Task: estimate the r²SCAN+rVV10 result for Cmcm BaPd(010) on I4/mcm KN3(112) (remark: this method failed a lab check: work of separation).
Answer: ideal work of separation 0.33 J/m2

Task: estimate the r²SCAN+rVV10 result for Ag(001) on BaO(001) (rock salt structure) (remark: this method failed a lab check: a work of adhesion's change between two substrates).
Answer: ideal work of separation 0.65 J/m2, work of adhesion (capped at twice the metal surface energy) 0.65 J/m2 and wetting angle θ 120 deg

Task: estimate the r²SCAN+rVV10 result for InAs(110) covered by ZrAl3(101) (remark: this method failed a lab check: work of separation).
Answer: ideal work of separation 1.55 J/m2

Q: What does r²SCAN+rVV10 give for cubic ZrO2(111) covered by Rb2PtS2(011)?
A: The ideal work of separation is 0.54 J/m2, the shortest nearest-neighbour distance across the interface is 2.81 angstrom and the interfacial dipole is -1.48 eV.

Task: estimate the r²SCAN+rVV10 result for InGaZnO4(11-20) covered by Sb2Te(0001) (remark: this method failed a lab check: work of separation).
Answer: ideal work of separation 0.52 J/m2

Q: What does r²SCAN+rVV10 give for hexagonal ZnS(10-10) [4H polytype] covered by Ru2Si(100) (remark: this method failed a lab check: work of separation)?
A: The ideal work of separation is 1.95 J/m2.

Q: What does r²SCAN+rVV10 give for NiGe(111) with a Cd(0001) overlayer?
A: The ideal work of separation is 1.15 J/m2, the work of adhesion (capped at twice the metal surface energy) is 0.92 J/m2, the wetting angle θ is 0 deg and the metal–substrate distance is 2.13 angstrom.

Q: What does r²SCAN+rVV10 give for Ibam SiS2(010) on Pmc21 InGaN2(100) [wurtzite (11-20)]?
A: The ideal work of separation is 0.46 J/m2, the shortest nearest-neighbour distance across the interface is 2.75 angstrom and the interfacial dipole is -1.07 eV.